triclinic Al15NiO32Sn8 in #1 by r²SCAN (remark: the magnetic order is undecided) -> net spin moment 0.05 μB/atom
orthorhombic CoO5Ti2 in #63 by HSE06 -> net spin moment 0.00 μB/atom
monoclinic GePd6Sr2 in #12 by r²SCAN -> net spin moment 0.00 μB/atom
tetragonal Be2CeNPt2 in #139 by r²SCAN (remark: the magnetic order is undecided) -> net spin moment 0.18 μB/atom
RbCu2TaSe4 in Ama2 by r²SCAN -> net spin moment 0.00 μB/atom
cubic HHf2Ir6 in #225 by r²SCAN -> net spin moment 0.00 μB/atom
trigonal ordered Ba1.5Sr0.5SnO3 in #164 by r²SCAN -> net spin moment 0.00 μB/atom
hexagonal Ga3Ho in #194 by r²SCAN+rVV10 (remark: 4f moments left out) -> net spin moment 0.00 μB/atom
orthorhombic CdHoRbSe3 in #63 by r²SCAN+rVV10 (remark: 4f moments left out) -> net spin moment 0.00 μB/atom
2H-TaTe2 by rev-vdW-DF2 (remark: the magnetic order is undecided) -> net spin moment 0.08 μB/atom
rock-salt AsSc in #225 by PBEsol -> net spin moment 0.00 μB/atom
hexagonal Cr2Ta in #194 by LDA -> net spin moment 0.00 μB/atom
V6IrAs in Pm-3 by r²SCAN -> net spin moment 0.00 μB/atom
monoclinic Cs2Mg2Te3 in #12 by r²SCAN+rVV10 -> net spin moment 0.00 μB/atom
orthorhombic CaGeO3 perovskite by r²SCANh -> net spin moment 0.00 μB/atom
Ag2HgSnTe4 in I-4 by r²SCAN+rVV10 -> net spin moment 0.00 μB/atom
orthorhombic B2Ni6Si in #71 by r²SCAN -> net spin moment 0.00 μB/atom
Sr4Ti5Si4O22 in C2/m by r²SCAN -> net spin moment 0.00 μB/atom
eta-CNb4Ni2 by r²SCAN -> net spin moment 0.00 μB/atom
hexagonal InSe2Ta in #187 by PBEsol -> net spin moment 0.00 μB/atom
Zn16CrHf7O32 in C2/m by r²SCANh (remark: the magnetic order is undecided) -> net spin moment 0.04 μB/atom
orthorhombic Cu2GeS2Se in #36 by r²SCAN -> net spin moment 0.00 μB/atom
rhombohedral CrO6Sc3 in #148 by HSE06 (remark: the magnetic order is undecided) -> net spin moment 0.00 μB/atom
Sc4Bi3 in I-43d by r²SCAN -> net spin moment 0.43 μB/atom
Ba16Cu15InO24 in Cm by r²SCANh -> net spin moment 0.00 μB/atom
orthorhombic B2Be2Mo3 in #71 by r²SCAN -> net spin moment 0.00 μB/atom
tetragonal Ge3Ni2Sc in #139 by r²SCAN -> net spin moment 0.00 μB/atom
rhombohedral Ba6Mo3O18Se in #146 by HSE06 -> net spin moment 0.00 μB/atom
cubic Co4Fe3Ga in #229 by r²SCAN -> net spin moment 1.86 μB/atom
CoPd3 in Pnma by r²SCAN -> net spin moment 0.77 μB/atom; vs observed: CoPd3 (phase not stated): saturation moment per atom = 0.85 μB (extrapolated to 0 K and infinite field, magnetic induction)
cubic Ag24AsO32P7 in #197 by r²SCANh -> net spin moment 0.00 μB/atom
rhombohedral BiNaSe2 in #166 by r²SCAN+rVV10 -> net spin moment 0.00 μB/atom